an interstitial O2 molecule in amorphous InGaZnO4 (cooled at 270 K/ps), at a site beside a void where it rests at charge 0 as a triplet O2 molecule, with O bonded to no metal, and O bonded to no metal, Fermi level at the conduction band minimum, against O2 gas; r²SCAN (remark: a learned potential made the glass; not checked against measurements, and a related check on crystals missed; without dispersion; one site in one model; includes a lasting rearrangement of the glass); charged-state formation energy (q = -1) -0.37 eV; charged-state formation energy (q = -2) -0.96 eV
diamond cubic Si [Fd$\bar{3}$m], substitutional Cr (CrSi), charge 0, spin 1, about Td symmetry, nucleus: Cr with 4 Si at 2.44 to 2.45 Å, part of the defect and with the most spin; HSE (remark: transition-metal guests' couplings missed their lab check; may be spin-contaminated; the orbital term is left out, and may be large); ⁵³Cr isotropic HFCC a$_{iso}$ 10.2 MHz; ⁵³Cr dipolar hyperfine coupling A$_{dip}$ (A∥ = A$_{iso}$ + 2A_dip) 0.00 MHz
Cu(100) with 3.9 Br/nm² on the terrace, etch step *CuBr + *Br → CuBr2(g) (the Cu is an adatom, and takes Br from the terrace), 1.01 nm² cell; rev-vdW-DF2//r²SCAN+rVV10 (remark: not checked against measurements; its electronic state is in doubt; the open-shell product is less sure); highest overall barrier between any state and a later state, with the desorption step counted 3.33 eV
Ga-doped stepped Ir(211) (one dopant atom on the Ir site 0.7 Å below the surface); r²SCAN+rVV10 on rescaled rev-vdW-DF2 geometries (remark: the same calculation in rev-vdW-DF2 missed its lab check on pure metals); reaction energy of Ga-for-Ir substitution by GaH$_{3}$ gas, with 3/2 H$_{2}$(g) and solid Ir as by-products -3.10 eV; E$_{seg}$ (vs. equivalent site 4.6 Å deep, negative when this site is preferred) -1.22 eV
In/Nb co-doped tetragonal ZrO$_{2}$ (P42/nmc) with 3.12% In and 3.12% Nb on the cation sites, stress-free, one quasi-random Zr30InNbO64 cell; r²SCAN+rVV10; cell volume normalized per cation site 33.64 Å^3
SiO$_{2}$(101) surface (α-cristobalite) bearing 4.9 OH/nm² as single silanols, reaction O-GaMe2* + NH3 → O-GaMe(NH2)* + CH4 (co-reactant's ligand exchange; following O-H* + GaMe3 → O-GaMe2* + CH4; the grafted Ga is bonded to one O and one OH of the surface), 1.63 nm² cell; transition-state theory on rev-vdW-DF2//r²SCAN+rVV10 (remark: r2SCAN+rVV10 missed its lab check on barriers); log10 of the rate constant in s⁻¹ from the adsorbed state at 400 °C 2.8
conversion of surface-bound N(CH$_{3}$)$_{2}$ and NH$_{3}$ into surface-bound HN(CH$_{3}$)$_{2}$ and NH$_{2}$ on Mo(111); RPBE//rev-vdW-DF2 (remark: not checked against measurements); reaction energy relative to isolated adsorbed species, without coadsorbate interactions -0.29 eV
amorphous In-Ga-Zn oxide (In:Ga:Zn = 5:1:6), O atom (bonded to 2 In and 2 Zn; 2.79 Å from the defect) at interstitial H (charge -1; as H on metal; nearest metals Zn at 1.9 Å, In at 2.0 Å, In at 2.2 Å, Zn at 3.2 Å and Ga at 3.3 Å); r²SCAN (remark: not checked against measurements; a learned potential made the glass; usually not the lowest form at this charge; without the cell's charged background, about 0.2 eV higher per unit of positive charge; with the core hole its sign may differ); initial-state O 1s core-level binding energy shift relative to the O average in the defect-free film 0.02 eV; initial-state O 1s core-level shift (CLS) from the same atom's binding energy in the pristine structure -0.17 eV